formula & case & functional & remark & desorption energy of the gaseous product [eV] \\
\hline
amorphous SiO₂ with 4.1 OH groups per square nanometer & reaction O-H* + AlMe2(OiPr) → O-AlMe(OiPr)* + CH4 (first ligand exchange), surface supercell of 1.45 nm² & rev-vdW-DF2//r2SCAN+rVV10 & not checked against measurements; includes a rearrangement after desorption; one patch of a glass that a learned potential made; the reference surface relaxed to a lower form & -0.75 \\
Si(110):H (1 H per top Si) & etch step (*Si)(*SiH)2SiH + HCl(g) → (*Si)(*SiH)2SiCl + H2(g) (HCl replacing H), in-plane cell area of 1.25 nm² & r2SCAN+rVV10 & not checked against measurements; includes a rearrangement after desorption & -0.76 \\
hydroxylated m-HfO₂(-111) (2.3 terminal OH nm⁻², 2.3 bridging OH nm⁻²) & reaction O-H* + Hf(NEtMe)4 → O-Hf(NEtMe)3* + HNEtMe (first ligand exchange), surface supercell of 1.31 nm² & ωB97M-V//r2SCAN+rVV10 & not checked against measurements; includes a rearrangement after desorption & 0.03 \\
(2×1) Si₀.₅Ge₀.₅(100) with one hydrogen atom chemisorbed on each atom of the surface dimers & etch step (*Ge)2(*SiH)GeH + Br(g) → (*Ge)2(*SiH)Ge• + HBr(g) (Br• taking H), in-plane cell area of 1.22 nm² & HSE06-D3(BJ)//r2SCAN+rVV10 & not checked against measurements; one random arrangement of the alloy & 0.33 \\
(10-10) face of AlN with one F adsorbed on each topmost Al site and one H on each topmost N site & etch step *AlF + *NH + HF(g) + HF(g) → *AlF-F + *NH-H + HF(g) (HF splitting its H-F bond over AlF and NH, with a second HF as the proton's relay), in-plane cell area of 0.93 nm² & HSE06-D3(BJ)//r2SCAN+rVV10 & not checked against measurements; a better way to the gas may need less & 0.52 \\
β-Si₃N₄(0001) with 6.0 surface NH₂ and 6.0 surface NH species per square nanometre & reaction N-H* + HfCp(NMe2)3 → N-Hf(C5H5)(NMe2)2* + HNMe2 (first ligand exchange), surface supercell of 1.50 nm² & HSE06-D3(BJ)//r2SCAN+rVV10 & not checked against measurements; includes a rearrangement after desorption & -0.55 \\